GGA-PBEsol gives Zr substituting for Hf (site 3 of 3) in Hf5Ti2C7 in P-1 (1 in 10) an energy of substitution of 0.17 eV.
HSE gives substitutional Hf on the Sc site (Hf_Sc) (14-fold site) in Sc3VRu4 in P4/mmm, tetragonal (on 1 of 12 sublattice sites) an energy of substitution of -0.61 eV.
r2SCAN+SOC predicts that Ag substituting for Ir (next to 12 Ir) in NbIr7 in Fm-3m (1 in 28) (remark: doubtful: it includes the strain energy of another functional's geometry) has an energy of substitution of 1.13 eV.
r2SCAN+SOC predicts that Ru substituting for Ir in Ca2Ir2GaAl in C2/c (1 in 8) (remark: doubtful: it includes the strain energy of another functional's geometry) has an energy of substitution of 1.26 eV.